Q: What does HSE06 give for S on O's site next to interstitial H in monoclinic HfO2 (space group P21/c) (charge 0, spin 1/2, on the O site with 3 Hf at a mean 2.08 Å, about C1 symmetry, nucleus: O with 3 Hf at 2.05 to 2.11 Å and 1 H at 2.31 Å, 2.31 Å from the atom with the most spin) (remark: this charge is never the stable one)?
A: The p contribution to the site's PAW-sphere spin magnetisation is 0.012 electrons.

Task: estimate the HSE06 on r²SCAN geometries result for an In atom (with a share of the trapped electrons; neighbours O at 2.05, 2.13 and 2.23 Å; nearest metal In at 3.00 Å; 4.37 Å from the defect) at interstitial H (charge -1; as a hydroxyl; nearest metals In at 2.3 Å, In at 2.6 Å, In at 2.7 Å, In at 2.9 Å and In at 3.0 Å) in In2O3 in the amorphous state (remark: such values missed their lab check, which had only other elements; a learned potential made the glass; metals trap two of the electrons, and in HSE06 such forms are almost never as stable as charge +1; includes a lasting rearrangement of the glass).
Answer: ¹¹⁵In C_Q -308 MHz and ηQ 0.55

Task: estimate the PBE0-D3(BJ)/SMD//B3LYP-D4 with 12 explicit outer waters result for the aqueous ionization of [Fe(C4H5O6)(H2O)4]⁺ to [Fe(C4H4O6)(H2O)3] and H⁺ accompanied by H2O loss (ligand, in any protonation state: L-tartrate) (remark: the same calculation in ωB97M-V/SMD missed its lab check; the method's mean absolute error on like measurements is 2.2 log units).
Answer: acid ionization constant (pK_a) at 25 °C -0.7

Task: estimate the transition-state theory on r²SCAN+rVV10 result for one H2 molecule in LaAlO3 in the amorphous state (at one cell's bottleneck, in a ring of 2 Al, 2 La and 4 O atoms, centred 1.79 Å from the nearest atom of the undisturbed glass, closest contact H to O 1.81 Å) (remark: not checked against measurements; a learned potential made the glass; for the intact gas, which may also react with the glass; uncertain by an order of magnitude or more; a real film may be far more permeable).
Answer: log10(P in mol/m/s/Pa) for the given cell, dilute-gas regime, 25 °C -35.7, log10(P in mol/m/s/Pa) for the given cell, dilute-gas regime, 200 °C -27.6 and log10(P in mol/m/s/Pa) for the given cell, dilute-gas regime, 400 °C -23.5

Q: What does HSE06 give for the vacancy–beryllium complex (V_Sb–Be_Ga) in gallium antimonide (in its lowest form at each charge) (remark: not checked against measurements)?
A: The ΔE^f (q = +2, EF = Ev, hydrostatic, ΔV/V0 = -1.5%) is 81 meV, the ΔE^f (q = +2, EF = Ev, hydrostatic, ΔV/V0 = +1.5%) is -85 meV, the formation energy shift for q = +2 at EF = EV under +2% in-plane biaxial strain on (001), energetically preferred orientation is 117 meV and the formation energy at +1% strain under [110] uniaxial stress relative to the unstrained crystal, charge state +2, energetically most favourable orientation, Fermi level at the valence band maximum is 28 meV.

Q: What does r²SCAN give for tantalum diffusion by exchange with a vacancy in zirconium carbide (space group Fm-3m, cubic) (on Zr's site, paired with a vacancy of Zr) (remark: this method missed its lab check; a lower path may be missing)?
A: The extrinsic diffusion activation energy (fixed vacancy concentration) is 5.38 eV.

Task: estimate the PBEsol on r²SCAN geometries result for magnesium interstitial migration in tantalum nitride (space group P-62m, hexagonal) (remark: not checked against measurements).
Answer: migration energy along [001] 0.73 eV and barrier to long-range 3D migration 0.95 eV

Q: What does r²SCAN give for an O atom (bonded to 3 In; to 4 In without the defect; 3.74 Å from the defect) at interstitial H (charge -1; as a hydroxyl; nearest metals Zn at 2.3 Å, In at 2.5 Å, Zn at 2.5 Å, In at 2.7 Å and In at 3.0 Å) in a-InGaZnO (In:Ga:Zn = 3:1:1) (remark: such values missed their lab check; a learned potential made the glass; metals trap two of the electrons, and in HSE06 such forms are almost never as stable as charge +1)?
A: The electric quadrupole coupling constant C_Q of the O-17 nucleus is 4.38 MHz and the ηQ is 0.69.

Q: What does PBEsol at r²SCAN's lattice give for the tellurium–silicon complex (Te_As–Si_Al) in aluminum arsenide (charge 0, C3v symmetry)?
A: The Si–As separation averaged over 3 neighbours of the defect's silicon atom (64-site supercell, single-k-point sampling) is 2.411 Å.

Task: estimate the r²SCAN result for a Zn atom (neighbours O at 1.97, 2.00 and 2.04 Å; H at 1.67 Å; nearest metal Zn at 2.79 Å; 1.67 Å from the defect) at an O vacancy holding one H (charge +1; as H on metal; the missing O was bonded to 4 Zn; nearest metals Zn at 1.9 Å, Zn at 1.9 Å, Zn at 2.4 Å, Zn at 3.1 Å and Zn at 3.2 Å) in amorphous indium zinc oxide with an atomic In:Zn ratio of 1:2 (remark: not checked against measurements; a learned potential made the glass; without the cell's charged background, about 0.2 eV higher per unit of positive charge; with the core hole its sign may differ).
Answer: ΔEB(Zn 1s, initial state) with respect to the pristine-film Zn average 0.94 eV and initial-state Zn 1s core-level shift (CLS) from the same atom's binding energy in the pristine structure 0.61 eV

Q: What does LAK on r²SCAN geometries give for a Zn atom (bonded to 3 O; to 4 O without the defect; 1.67 Å from the defect) at an O vacancy (charge 0; the missing O was bonded to 2 In and 2 Zn; nearest metals Zn at 1.7 Å, In at 1.9 Å, In at 2.3 Å, Zn at 2.3 Å and Zn at 2.9 Å) in amorphous In-Zn oxide (In:Zn = 1:5) (remark: such values missed their lab check; a learned potential made the glass; it may ionize in a larger cell)?
A: The C_Q(⁶⁷Zn) is -15.1 MHz.

Q: What does optB88-vdW//rev-vdW-DF2 give for the reaction ZrI4* + AlCl3* → AlCl3I* + ZrI3* on Al-terminated D023-ZrAl3(110) (remark: the same calculation in rev-vdW-DF2 missed its lab check)?
A: The barrier height from the separately adsorbed reactants is 1.91 eV.